DFT results

Hf5C4N (I4/m), (001) surface, 4.6 Å film by r2SCAN => density of states within about 0.2 eV of the Fermi level 0.240 states/eV per atom
AgInSe₂(11-20) surface (#166), t_film = 9.9 Å by PBEsol => density of states within about 0.2 eV of the Fermi level 0.347 states/eV per atom
AlAsC₂Nb₄ (#187) by PBEsol => density of states within about 0.2 eV of the Fermi level 0.378 states/eV per atom, shear modulus (Hill average) 123.1 GPa, Young's modulus (Hill average) 305.4 GPa, elastic constant C11 335.2 GPa, elastic constant C12 95.63 GPa, elastic constant C13 149.9 GPa
CY₂ electride(10-11) surface, t_film = 6.1 Å by WC => density of states within about 0.2 eV of the Fermi level 1.454 states/eV per atom
AlMo₄Nb₅ (#123) by HSE06 => density of states within about 0.2 eV of the Fermi level 0.419 states/eV per atom
HfP₂Sc(110) surface (#141), t_film = 3.7 Å by LDA (remark: doubtful) => density of states within about 0.2 eV of the Fermi level 0.512 states/eV per atom
Al₂Mg₇Zn₂(100) surface (#12), t_film = 10.6 Å by PBEsol => density of states within about 0.2 eV of the Fermi level 0.436 states/eV per atom
Bi₂SY₃ (#164) by vdW-DF2 => density of states within about 0.2 eV of the Fermi level 0.341 states/eV per atom
Ca₂IrPdZn(100) surface (#44), t_film = 4.2 Å by optB88-vdW => density of states within about 0.2 eV of the Fermi level 0.535 states/eV per atom
Ga₂IrSc(001) surface (#11), t_film = 4.8 Å by PBEsol => density of states within about 0.2 eV of the Fermi level 0.661 states/eV per atom
AuMg₄Pd₃ (#166) by HSE06 => density of states within about 0.2 eV of the Fermi level 0.284 states/eV per atom
NbNiRh(100) surface (#38), t_film = 17.3 Å by r2SCAN+rVV10 => density of states within about 0.2 eV of the Fermi level 0.639 states/eV per atom
MoS₂Se₂Ta (#10), two-dimensional crystal, 2-layer by HSEsol => density of states within about 0.2 eV of the Fermi level 0.327 states/eV per atom
Au₃InSc₂(10-10) surface (#164), t_film = 12.3 Å by r2SCAN+SOC => density of states within about 0.2 eV of the Fermi level 0.511 states/eV per atom
Au₂Si₂Th (#139) by HSE06 => density of states within about 0.2 eV of the Fermi level 0.244 states/eV per atom
AlCTi₂(11-20) surface (#160), t_film = 6.1 Å by LDA => density of states within about 0.2 eV of the Fermi level 0.843 states/eV per atom